First-principles data

Q: What does r2SCAN give for O interstitial near the amorphous HfO2/amorphous Al2O3 interface (1.5 Å into the amorphous Al2O3 from interface 1, bonded to 2 O at charge +2, bonded to 2 Al + 1 Hf at charge -2) (remark: one site in one model; a metastable level in HSE06; the glass itself may hold the carrier; not converged with the cell's size; the same calculation in HSE06 missed its lab check)?
A: The transition level above valence band of amorphous HfO2 (-1/-2) is 0.61 eV.

Task: estimate the HISS result for an O vacancy with added N near the interface of amorphous HfO2 on amorphous SiO2 (0.3 Å into the amorphous HfO2 from interface 1) (remark: one site in one model; one charge is only metastable; the glass itself may hold the carrier; the same calculation in HSE06 missed its lab check).
Answer: transition level above valence band of amorphous HfO2 (+3/+2) -0.19 eV